Within DFT (r2SCAN), V₃CrIr₄ [P4/mmm] is found to have a formation energy from the elements of -0.48 eV/atom.
PtSO₄ [C2/c] was studied in hybrid DFT (HSE06), where its formation energy from the elements equals -0.96 eV/atom.
Within DFT (r2SCAN), TmNi₃Zn₉ [C2/m] is found to have a formation energy from the elements of -0.29 eV/atom.
HfSiTe [P4/nmm] was studied in r2SCAN+rVV10, where its formation energy from the elements equals -0.81 eV/atom.
Th₃Pd₂Si₄ [C2/m] was studied in DFT (r2SCAN), where its formation energy from the elements equals -0.97 eV/atom.
Cu₂ZnSiTeS₃ [Cm] was studied in hybrid DFT (HSE06), where its formation energy from the elements equals -0.56 eV/atom.
ScSnO [P4/nmm] was studied in DFT-PBEsol, where its formation energy from the elements equals -2.13 eV/atom.
Within DFT (r2SCAN), HfZrSb [I4/mmm] is found to have a formation energy from the elements of -0.65 eV/atom.
NbPd₆Al [P4/mmm] was studied in DFT (r2SCAN), where its formation energy from the elements equals -0.56 eV/atom.
Rb₃YF₆ [I4/mmm] was studied in DFT (r2SCAN), where its formation energy from the elements equals -3.46 eV/atom.
Within DFT (r2SCAN), Sc2CoSn6 [Cmmm] is found to have a formation energy from the elements of -0.29 eV/atom.
Sr₂Ga₃ [Cmcm] was studied in DFT (r2SCAN), where its formation energy from the elements equals -0.55 eV/atom.
Within r2SCAN+rVV10, La₂Ni₂Ir [Immm] is found to have a formation energy from the elements of -0.46 eV/atom.
HgZr(AsO₄)₂ [C2/m] was studied in r2SCAN+rVV10, where its formation energy from the elements equals -1.83 eV/atom.
Within DFT (r2SCAN), FeGa [Pm-3m] (spin-restricted) is found to have a formation energy from the elements of 0.23 eV/atom.
Within HSEsol, SrMg₈Hg₁₆Cd₇S₃₂ [I-42m] is found to have a formation energy from the elements of -0.75 eV/atom.